Simulation summary

According to r²SCAN, GaBiS2 [No. 15] has a formation energy of -0.51 eV per atom.
At the OFR2 level, SnPdTe3Se [No. 156] ((0001) in-plane biaxial strain of +0.75%) shows a calculated band gap of 0.00 eV.
According to r²SCAN, CuGaClBr3 [No. 1] has a K_0 of 10 GPa.
At the PBEsol level, CaPbTe2 [No. 123] (remark: without LO-TO splitting) shows a highest phonon wavenumber at q = 0 (without LO–TO splitting) of 152 cm⁻¹.
According to r²SCAN, ZnAl4Sb4Te [No. 160] has an average electron effective mass of 0.32 mₑ.
At the PBEsol level, Sr2CuAuO4 [No. 12] shows a formation energy of -1.65 eV per atom.
At the r²SCAN level, ZnGa2GeO6 [R3] shows a calculated band gap of 3.01 eV.
According to optB86b-vdW, Mn2Co3Si [P63/mmc] (remark: doubtful: it includes the strain energy of another functional's geometry) has a formation energy of -0.11 eV per atom.
According to PET-MAD-S 1.6+D3(BJ) (machine-learned potential), K2Na2PoS [No. 129] has an elastic stiffness constant C44 of 9.69 GPa, an isotropic Poisson ratio (VRH) of 0.280, a speed of sound (longitudinal, polycrystalline) of 3.299 km/s, a transverse elastic wave velocity in the polycrystal of 1.825 km/s and a Debye characteristic temperature from elastic data of 194.8 K.
According to M06-SX, As4Te3 [No. 166] ((0001) in-plane biaxial strain of +1.6%) has a calculated band gap of 0.00 eV.
According to PBEsol+D3(BJ), Ga3Se2S [No. 156] ((0001) in-plane biaxial strain of +0.75%) has a direction-averaged hole mass m_h (harmonic mean) of 0.200 mₑ, a total energy per atom referenced to zero strain of 0.827 meV atom⁻¹ and a ⟨σ_∥⟩ (tension positive) of 0.919 GPa.
According to optB88-vdW, PtIn2SnO6 [No. 146] (remark: doubtful: the average over energy may be far from the value at the Fermi level itself, and can even change the other way) has an electronic density of states near the Fermi level (within about 0.2 eV) of 0.400 states/eV per atom.